Simulation summary

Q: What does rev-vdW-DF2 give for the band of the rock of SiH3 bonded to O (2 modes per cell) at the reacting site before the step O-SiH3* + H2O → O-SiH2(OH)* + H2 (earlier: SiH3(NiPr2) binds at O-H and loses NiPr2 as HNiPr2) on Q³ α-cristobalite SiO2(101) surface (4.9 SiOH nm⁻²) (cell area 1.6 nm²) (remark: not checked against measurements)?
A: The infrared intensity (per cell, field normal to the surface) is 5.6 km/mol.

Task: estimate the rev-vdW-DF2 result for the band of the Si-H stretch of SiH bonded to three Si (the lower in wavenumber of 2 such; 2 modes per cell) at the reacting site after the step Si-H* + Hf(NEtMe)4 → Si-Hf(NEtMe)3* + HNEtMe on Si(111), with one H on each top Si atom (1.2 nm² cell) (remark: not checked against measurements; the product may have lower forms).
Answer: infrared intensity (per cell, field normal to the surface) 24 km/mol

Q: What does r²SCAN+rVV10 give for the band of the rock of CH3 bonded to N (the 3rd highest in wavenumber of 4 such; 4 modes per cell) at the reacting site after the step N-H* + HfCp(NMe2)3 → N-Hf(C5H5)(NMe2)2* + HNMe2 on β-Si3N4(0001) covered with NH2 (6.0 nm⁻²) and NH (6.0 nm⁻²) (cell area 1.5 nm²) (remark: not checked against measurements; the product may have lower forms)?
A: The infrared intensity (per cell, field normal to the surface) is 2.2 km/mol.

Q: What does GGA-PBEsol give for the band of the rock of SiH3 bonded to Si (2 modes per cell) at the reacting site after the step Si2H6(g) → Si2H5* + H* (at neighbouring atoms of two dimers in one row (bare Ge and bare Ge)) on clean Ge(001)-2×1 (2.6 nm² cell) (remark: not checked against measurements; the product may have lower forms)?
A: The infrared intensity (per cell, field normal to the surface) is 4.6 km/mol.